Simulation summary

Task: estimate the r2SCAN result for Ag4Cd4Ga3AlTe6Se6 in P2.
Answer: energy above competing phases 25 meV/atom

Task: estimate the HSEsol result for Li2Ti3Pd2AuIn3 in P3m1 (remark: with spin-orbit coupling).
Answer: energy above competing phases 41 meV/atom

Q: What does r2SCAN give for CaLa2Si2S2 in R-3m, #166?
A: The energy above competing phases is -5 meV/atom and the states at Fermi level is 0.24 per eV per atom.

Q: What does r2SCAN give for Ga5Al7O16 in R3m?
A: The energy above competing phases is 45 meV/atom.

Task: estimate the r2SCAN result for CaY3O2N2 in C2/m, #12.
Answer: energy above competing phases 36 meV/atom and states at Fermi level 0.16 per eV per atom

Task: estimate the HSE06 result for Mn3TaO8 in P1, #1.
Answer: energy above competing phases 46 meV/atom

Task: estimate the r²SCAN+rVV10 result for InSi2P in Pmn21.
Answer: energy above competing phases 60 meV/atom and cohesive energy 4.07 eV/atom

Task: estimate the r2SCAN result for ScW2C3 in P63/mmc, #194 (remark: with spin-orbit coupling).
Answer: energy above competing phases 131 meV/atom

Q: What does r2SCAN give for TiNb4O5 in P4/mmm, #123?
A: The energy above competing phases is 13 meV/atom and the states at Fermi level is 0.28 per eV per atom.

Q: What does r²SCAN+rVV10 give for HgGa2SiAs4 in I-42m, #121?
A: The energy above competing phases is 27 meV/atom.

Q: What does r2SCAN give for Si3B11 in Cm, #8?
A: The energy above competing phases is 31 meV/atom and the states at Fermi level is 0.20 per eV per atom.

Task: estimate the r2SCAN result for hafnium titanate in C2/c, #15.
Answer: energy above competing phases 6 meV/atom

Q: What does r2SCAN give for ScHfIr2BiTe in I-4, #82 (remark: with spin-orbit coupling)?
A: The energy above competing phases is 125 meV/atom.

Q: What does HSE06 give for Pt2TeSe in P42212 (remark: with spin-orbit coupling)?
A: The energy above competing phases is 71 meV/atom.

Task: estimate the r2SCAN result for MnP-type PdSi in Pnma.
Answer: energy above competing phases 2 meV/atom and states at Fermi level 0.25 per eV per atom

Task: estimate the r2SCAN result for Sn2Bi in R-3m, #166 (remark: with spin-orbit coupling).
Answer: energy above competing phases 55 meV/atom

Q: What does r²SCAN+D4 give for GaGeSe in R-3m, #166?
A: The energy above competing phases is 8 meV/atom.

Task: estimate the r2SCAN result for Re3H in R-3c, #167 (remark: with spin-orbit coupling).
Answer: energy above competing phases 42 meV/atom

Q: What does r2SCAN give for Hf5Zr3Ti in P-62m, #189?
A: The energy above competing phases is 34 meV/atom and the states at Fermi level is 0.73 per eV per atom.

Task: estimate the r²SCAN+rVV10 result for beryllium fluoride in Cmc21, #36.
Answer: energy above competing phases 44 meV/atom

Q: What does r2SCAN give for TiSnF6 in R-3, #148 (remark: with spin-orbit coupling)?
A: The energy above competing phases is 41 meV/atom.

Task: estimate the r2SCAN result for HgSn2Ge4SiAs2 in I-4m2, #119.
Answer: energy above competing phases 75 meV/atom and states at Fermi level 0.05 per eV per atom

Task: estimate the r2SCAN result for Hf3Ti2NbN6 in Cm, #8.
Answer: energy above competing phases 53 meV/atom and states at Fermi level 0.32 per eV per atom

Q: What does r2SCAN give for LiPtGa in P63/mmc (remark: with spin-orbit coupling)?
A: The energy above competing phases is 31 meV/atom.